Experiment gives Si (Fd-3m) a cohesive energy of 450 kJ/mol (heat of vaporisation). Calculations on Si with r2SCAN meta-GGA yield a cohesive energy of 4.67 eV per atom. With r2SCAN meta-GGA, we obtain for D03 Fe3Ga [Fm-3m] a cohesive energy of 4.27 eV per atom. Calculations on SrBi2O6 [P-31m] with r2SCAN meta-GGA yield a cohesive energy of 4.09 eV per atom. Calculations on TlCuSe2 [I-42d] with r2SCAN meta-GGA yield a cohesive energy of 3.06 eV per atom. Calculations on Mn5Si3-type Zr5Si3 [P6_3/mcm] with r2SCAN meta-GGA yield a cohesive energy of 6.17 eV per atom. With r2SCAN+rVV10, we obtain for inverse spinel CoGa2O4 [Imma] a cohesive energy of 5.08 eV per atom. Experimentally, ZrB2 (P6/mmm) has a cohesive energy of 484.15 kcal/mol, or 6.9983 eV per atom (derived from formation enthalpy at 298 K). With r2SCAN meta-GGA, we obtain for AlB2-type ZrB2 [P6/mmm] a cohesive energy of 7.07 eV per atom. As measured, Rb2S (Fm-3m) has a cohesive energy of 191.1 kcal/mol, or 2.762 eV per atom (experimental atomization energy per formula unit). Calculations on cubic Rb2S with r2SCAN meta-GGA yield a cohesive energy of 2.70 eV per atom. With r2SCAN meta-GGA, we obtain for Zn2MoO4(TeO3) [P2_1] a cohesive energy of 4.49 eV per atom. With r2SCAN meta-GGA, we obtain for skutterudite EuRu4Sb12 a cohesive energy of 3.77 eV per atom. In the lab, La2O3 (P-3m1) shows a cohesive energy of 7.052 eV per atom (heats of formation). With r2SCAN+rVV10, we obtain for cubic La2O3 [Ia-3] a cohesive energy of 7.12 eV per atom. Experimentally, AgInTe2 (I-42d) has a cohesive energy of 2.68 eV per atom (mass spectrometry). Calculations on chalcopyrite AgInTe2 with r2SCAN+rVV10 yield a cohesive energy of 3.03 eV per atom.